Computed values

## CuIn2Pd [No. 164]
r2SCAN meta-GGA results
lattice constant a: 4.165 Å
lattice constant c: 5.196 Å
density: 8.501 g/cm³
mean distance to the nearest neighbour: 2.657 Å
mean distance from Cu to its 8 nearest neighbours: 2.686 Å

## PtRhScZn [No. 216]
r2SCAN meta-GGA results
lattice constant a: 6.239 Å
density: 11.17 g/cm³
mean distance to the nearest neighbour: 2.702 Å